crystal & symmetry & system & theory & result \\
\hline
Pt12YZn3 & Im-3m & - & r2SCAN & energy of formation -0.5 eV per atom \\
HfLa2O12Ta2Zr & Pc & - & evGW0 from r2SCAN & least direct gap by evGW0 6.60 eV \\
HfN3Y2 & P-3m1 & dilute O solute & r2SCAN & heat of solution of O on N's site -6.35 eV; heat of solution of O on N's site at saturation 0.24 eV; change of volume by one atom of O on N's site -1.7 Å³ \\
LaTaO4 & Cmc21 & (010) surface & r2SCAN & surface energy 0.8 J/m² \\
Al3CuNi2 & P-3m1 & - & r2SCAN & bulk modulus 164 GPa \\
LiMg4SbTe3 & R3m & - & r2SCAN+rVV10 & energy of formation -0.9 eV per atom \\
WB2 & Pmmn & (010) surface & r2SCAN & work function 4.6 eV \\
O7Tl2W2 & P-1 & - & r2SCAN+U+rVV10 & energy of formation -1.9 eV per atom \\
Cu27O28PdSr13Y & P1 & - & B3LYP & net moment 0.0 μB per atom \\
LaGe3 & R-3m & - & r2SCAN & net moment 0.0 μB per atom \\
(231)-oriented Pt4W surface & I4/m & - & r2SCAN & work function 5.2 eV \\
Ir2Ni29O32 & Cm & - & r2SCAN+U & density 7.30 g/cm³; energy above competing phases 59 meV/atom \\
Co2Pt6B & Fm-3m & (111) surface & r2SCAN & surface energy 1.7 J/m² \\
Cs8Cu3Li5Te8 & P-4m2 & - & HSE06+D3 & volume 31 Å³ per atom \\
BaBAsO5 & P3121 & - & HSE06 & energy of formation -2.3 eV per atom \\
CaCo15GaS32Zn7 & R3m & - & HSE06 & calculated band gap 1.4 eV \\